DFT (r2SCAN) predicts that La2AuAl7 in P4mm has a unscreened plasma energy of free electrons of 2.64 eV, a least unscreened plasma energy over polarisations of 2.17 eV, a lowest plasmon of 13.34 eV, a plasmonic quality −ε1/ε2 at 633 nm of 0.11, a sunlight absorbed by an opaque piece of 37 % and a daylight through a 10 nm film of 18 %.